At the optB86b-vdW on r²SCAN geometries level, Sc in solid solution in niobium carbide (#225) (chemical-potential range limited by precipitation of the pure elements or by vacancies forming spontaneously, without other compounds as competing phases) (remark: the same calculation in r2SCAN missed its lab check; this route is in doubt) shows an equilibrium activation energy Q for diffusion via Nb vacancies in the Nb-rich limit, measured from its lowest-energy site of 8.81 eV and an equilibrium Ea for Nb-vacancy-assisted diffusion from the ground-state site, C-rich of 8.68 eV.
At the PBEsol on r²SCAN geometries level, Y in solid solution in diniobium nitride (#162) (chemical-potential range limited by precipitation of the pure elements or by vacancies forming spontaneously, without other compounds as competing phases) (remark: the same calculation in r2SCAN missed its lab check) shows an equilibrium activation energy Q for diffusion via Nb vacancies in the Nb-rich limit, measured from its lowest-energy site of 6.47 eV and an equilibrium Ea for Nb-vacancy-assisted diffusion from the ground-state site, N-rich of 4.86 eV.